Within r2SCAN + spin-orbit coupling, MgO3Zr (Pnma, #62) is found to have a valence spin splitting of 0.00 meV, a valence spin splitting coefficient α of 0.00 eV Å, a conduction spin splitting of 0.00 meV and a conduction spin splitting coefficient α of 0.00 eV Å.
Within r2SCAN + spin-orbit coupling, B6Ge3O17Rb4 (Cc, #9) is found to have a valence spin splitting of 0.00 meV and a conduction spin splitting of 0.00 meV.
Zn3(BO3)(PO4) (P-6) was studied in r2SCAN + spin-orbit coupling, where its valence spin splitting equals 2 meV and its conduction spin splitting equals 0.00 meV.
Cd4F6O (P42/nmc, #137) was studied in r2SCAN + spin-orbit coupling, where its valence spin splitting equals 0.00 meV, its valence spin splitting coefficient α equals 0.00 eV Å, its conduction spin splitting equals 0.00 meV and its conduction spin splitting coefficient α equals 0.00 eV Å.
β-B3BiO6 was studied in r2SCAN + spin-orbit coupling, where its valence spin splitting equals 0.00 meV, its valence spin splitting coefficient α equals 0.00 eV Å, its conduction spin splitting equals 0.00 meV and its conduction spin splitting coefficient α equals 0.00 eV Å.
Within r2SCAN + spin-orbit coupling, AuOScSe (P2221, #17) is found to have a valence spin splitting of 14 meV, a conduction spin splitting of 13 meV and a conduction spin splitting coefficient α of 0.08 eV Å.
BaSr7Ti8O24 (Pm-3m) was studied in r2SCAN + spin-orbit coupling, where its valence spin splitting equals 0.00 meV, its valence spin splitting coefficient α equals 0.00 eV Å, its conduction spin splitting equals 0.00 meV and its conduction spin splitting coefficient α equals 0.00 eV Å.
Within r2SCAN + spin-orbit coupling, AlLi4O6Sb (C2, #5) is found to have a valence spin splitting of 0.00 meV and a conduction spin splitting of 0.00 meV.
Ba3In2As4 (C2/m) was studied in r2SCAN + spin-orbit coupling, where its valence spin splitting equals 0.00 meV, its valence spin splitting coefficient α equals 0.00 eV Å, its conduction spin splitting equals 0.00 meV and its conduction spin splitting coefficient α equals 0.00 eV Å.
Within r2SCAN + spin-orbit coupling, Ba2CeO6Pb (R-3, #148) is found to have a valence spin splitting of 0.00 meV, a valence spin splitting coefficient α of 0.00 eV Å, a conduction spin splitting of 0.00 meV and a conduction spin splitting coefficient α of 0.00 eV Å.
Within r2SCAN + spin-orbit coupling, I2SiY2 (R-3m, #166) is found to have a valence spin splitting of 0.00 meV, a valence spin splitting coefficient α of 0.00 eV Å, a conduction spin splitting of 0.00 meV and a conduction spin splitting coefficient α of 0.00 eV Å.
Within r2SCAN + spin-orbit coupling, ordered Mg0.75Cd0.25CO3 (R32, #155) is found to have a valence spin splitting of 3 meV and a conduction spin splitting of 0.00 meV.
Within r2SCAN + spin-orbit coupling, C24H20O10S2 (P-1, #2) is found to have a valence spin splitting of 0.00 meV, a valence spin splitting coefficient α of 0.00 eV Å, a conduction spin splitting of 0.00 meV and a conduction spin splitting coefficient α of 0.00 eV Å.
AgBSe2 (P21, #4) was studied in r2SCAN + spin-orbit coupling, where its valence spin splitting equals 95 meV, its valence spin splitting coefficient α equals 0.46 eV Å, its conduction spin splitting equals 6 meV and its conduction spin splitting coefficient α equals 0.18 eV Å.
C11H12N4O7S (P1, #1) was studied in r2SCAN + spin-orbit coupling, where its valence spin splitting equals 0.00 meV and its conduction spin splitting equals 0.00 meV.
Within r2SCAN + spin-orbit coupling, high-pressure clinoenstatite (MgSiO3) (C2/c) is found to have a valence spin splitting of 0.00 meV, a valence spin splitting coefficient α of 0.00 eV Å, a conduction spin splitting of 0.00 meV and a conduction spin splitting coefficient α of 0.00 eV Å.